Calculated properties

CaBi₂O₄ [R3̄m, rhombohedral], (0001) facet, terminated by Bi over O
functional: r²SCAN+rVV10
cleavage energy E_cl: 18.0 meV/Å^2
directionally averaged tensile surface stress: 0.1 N/m

Sb2AsSe2 [C2/m], (20-1) surface, ending in Sb over SbAsSe
functional: r²SCAN+rVV10
cleavage energy E_cl: 33.5 meV/Å^2
directionally averaged tensile surface stress: 0.0 N/m

Ba₂Ni₂Rh [R3̄m, rhombohedral], (0001) facet, terminated by Ba over Ni
functional: r²SCAN+rVV10
cleavage energy E_cl: 42.6 meV/Å^2
directionally averaged tensile surface stress: -0.3 N/m

Mg₂Ga₂S₅ [P3̄m1, trigonal], (0001) facet, terminated by S over Ga
functional: r²SCAN+rVV10
cleavage energy E_cl: 16.3 meV/Å^2
directionally averaged tensile surface stress: 0.1 N/m

Cr2XeF10 [P-1], (100) surface, ending in F over XeF
functional: r²SCAN+U+rVV10
cleavage energy E_cl: 17.9 meV/Å^2
directionally averaged tensile surface stress: 0.1 N/m

h-boron nitride [P6₃/mmc, hexagonal], (0001) facet, terminated by BN over BN
functional: r²SCAN+rVV10
cleavage energy E_cl: 25.1 meV/Å^2
directionally averaged tensile surface stress: 0.0 N/m

C₇H₁₄AgF₃O₃S₄Si [P2₁, monoclinic], (001) facet, terminated by H over a half layer of H, H, C and 2 H
functional: r²SCAN+rVV10
cleavage energy E_cl: 9.1 meV/Å^2
directionally averaged tensile surface stress: 0.1 N/m

lead sulfide (PbS) [Cmcm, orthorhombic], (010) facet, terminated by Pb over S
functional: r²SCAN+rVV10
cleavage energy E_cl: 31.0 meV/Å^2
directionally averaged tensile surface stress: 0.0 N/m

HfTeSe [C2/m, monoclinic], (100) facet, terminated by Te over Se
functional: r²SCAN+rVV10
cleavage energy E_cl: 19.7 meV/Å^2
directionally averaged tensile surface stress: 0.0 N/m

Te2SO7 [Pmn21], (010) surface, ending in half a plane of O over S, 2 O, half a plane of O and 2 Te
functional: r²SCAN+rVV10
cleavage energy E_cl: 48.4 meV/Å^2
surface LUMO depth below the bulk conduction band minimum: 0.21 eV
directionally averaged tensile surface stress: 0.0 N/m

nevskite (bismuth monoselenide), (0001) facet, terminated by Se over Bi, Se, Bi, Se and Bi
functional: r²SCAN+rVV10
cleavage energy E_cl: 18.7 meV/Å^2
directionally averaged tensile surface stress: 0.2 N/m

CdC10N2H8I2 [Cmmm], (010) surface, ending in H2I over 2 H
functional: r²SCAN+rVV10
cleavage energy E_cl: 15.6 meV/Å^2
energy of occupied surface states above the valence band maximum: 0.18 eV
surface LUMO depth below the bulk conduction band minimum: 0.11 eV
directionally averaged tensile surface stress: -0.1 N/m

InSiSe₃ [C2/m, monoclinic], (001) facet, terminated by Se over Si
functional: r²SCAN+rVV10
cleavage energy E_cl: 17.7 meV/Å^2
directionally averaged tensile surface stress: 0.1 N/m

BiI3-type ferric chloride, (0001) facet, terminated by 3 Cl over 2 Fe
functional: r²SCAN+U+rVV10
cleavage energy E_cl: 13.6 meV/Å^2
directionally averaged tensile surface stress: 0.0 N/m

zinc tungstate (ZnWO₄) [C2/c, monoclinic], (010) facet, terminated by 2 O over Zn
functional: r²SCAN+rVV10
cleavage energy E_cl: 28.1 meV/Å^2
directionally averaged tensile surface stress: 0.4 N/m

hafnium tungstate (HfW₂O₈) [P3̄m1, trigonal], (0001) facet, terminated by O over W
functional: r²SCAN+rVV10
cleavage energy E_cl: 36.5 meV/Å^2
directionally averaged tensile surface stress: 0.1 N/m

Pd(AsF6)2 [P-1], (001) surface, ending in F over F, F and As
functional: r²SCAN+rVV10
cleavage energy E_cl: 15.5 meV/Å^2
directionally averaged tensile surface stress: 0.0 N/m

InGeTaS₅ [P1̄, triclinic], (101) facet, terminated by 3 S over InS₂
functional: r2SCAN meta-GGA
cleavage energy E_cl: 4.1 meV/Å^2
directionally averaged tensile surface stress: 0.0 N/m

Nb₂PS₁₀ [P2₁2₁2, orthorhombic], (001) facet, terminated by S over 2 S
functional: r²SCAN+rVV10
cleavage energy E_cl: 14.8 meV/Å^2
directionally averaged tensile surface stress: 0.1 N/m

Ca₃Cu₂O₄Br₂ [I4/mmm, tetragonal], (001) facet, terminated by Br over Ca
functional: r²SCAN+rVV10
cleavage energy E_cl: 18.8 meV/Å^2
directionally averaged tensile surface stress: 0.3 N/m

SnSe₅ [C2/m, monoclinic], (100) facet, terminated by 2 Se over SnSe
functional: r²SCAN+rVV10
cleavage energy E_cl: 20.4 meV/Å^2
directionally averaged tensile surface stress: 0.1 N/m

beta-tin selenide, (010) facet, terminated by Sn over Se
functional: r²SCAN+rVV10
cleavage energy E_cl: 32.5 meV/Å^2
directionally averaged tensile surface stress: -0.2 N/m

C₂H₃CuN₄S [P2₁/c, monoclinic], (100) facet, terminated by H (out of CH) over C (out of CH) and 2 H
functional: r²SCAN+rVV10
cleavage energy E_cl: 21.8 meV/Å^2
directionally averaged tensile surface stress: 0.2 N/m

neptunyl fluoride (NpO₂F₂) [R3̄m, rhombohedral], (0001) facet, terminated by O over NpF₂
functional: r²SCAN+rVV10
cleavage energy E_cl: 13.1 meV/Å^2
directionally averaged tensile surface stress: 0.1 N/m